Calculated properties

Compound & Space group & Case & Method & Lattice constant a [Å] & c [Å] & ⟨d$_{NN}$⟩ (dopant site, 10-fold coordination) [Å] & Relative change in mean atomic volume [%] \\
\hline
CrZn$_6$ & I4/mmm & indium dopant on a zinc site (In$_{\mathrm{Zn}}$) (site 1 of 2), 1 in 24 & DFT-PBEsol & 5.257 & 7.514 & 2.718 & 1.661 \\